Simulation summary

* TlBO3 [#63]: HSE06 theoretical direct band gap 3.04 eV
* K2CoIrS4 [#12], ISPIN = 1: r²SCAN+rVV10 theoretical direct band gap 0.92 eV
* Ca2Ti2O5Cl2 [#139]: HSE06 theoretical direct band gap 4.31 eV
* Cs2CaF4 [#139]: HSE06 theoretical direct band gap 8.47 eV
* KTlBr2 [#166]: HSE06 theoretical direct band gap 4.11 eV
* PbGeS2 [P1]: r²SCAN+rVV10 theoretical direct band gap 1.56 eV
* cubic double perovskite lead magnesium tungstate: HSE06 theoretical direct band gap 3.83 eV
* Ba2CdCl2F4 [#139]: r²SCAN+rVV10 theoretical direct band gap 4.27 eV
* Cs2PtF6 [P-3m1]: r2SCAN theoretical direct band gap 3.27 eV
* Th2N2Te [I4/mmm]: HSE06 theoretical direct band gap 2.34 eV
* SiNF [#166]: HSE06 theoretical direct band gap 6.88 eV
* AcCuSe2 [P21/c]: HSE06 theoretical direct band gap 1.91 eV
* TlInBr4Cl2 [#5]: HSE06 theoretical direct band gap 2.84 eV
* Tl2Cu2GeS4 [#13]: HSE06+D3 theoretical direct band gap 1.68 eV, density 6.57 g/cm³, energy above the convex hull of competing phases 7 meV atom⁻¹
* CaPdF4 [I4/mcm]: r2SCAN theoretical direct band gap 1.48 eV
* CsYZnTe3 [#63]: HSE06 theoretical direct band gap 2.14 eV